DFT results

[DFT-r2SCAN] La4GeSi3 (Pmm2, no. 25): mean Bader basin volume (La) = 25.6 Å³, mean Bader basin volume (Ge) = 27.2 Å³, mean Bader basin volume (Si) = 26.6 Å³
[DFT-r2SCAN] ScYP (I4/mmm, no. 139): interband ε2 (3 eV) = 10, interband ε2 (5 eV) = 9.9
[DFT-r2SCAN] Al3RhGd3Ge2 (P-62m, no. 189): unscreened plasma energy of free electrons = 2.46 eV, lowest plasmon = 15.12 eV, sunlight absorbed by an opaque piece = 51 %, daylight through a 10 nm film = 23 %, width of hyperbolic range = 0.00 eV, mean interband ε2 from 800 to 2500 nm = 16
[DFT-r2SCAN] ZrTlRb2OF5 (I4mm, no. 107): electrons per atom (filled shells, Rb 4p) = 6.0, band centre from the valence band top (filled shells, Rb 4p) = -10.18 eV, electrons per atom (filled shells, Tl 6s) = 1.8, band centre from the valence band top (filled shells, Tl 6s) = -2.58 eV, electrons per atom (filled shells, Tl 6p) = 0.5, band centre from the valence band top (filled shells, Tl 6p) = -3.74 eV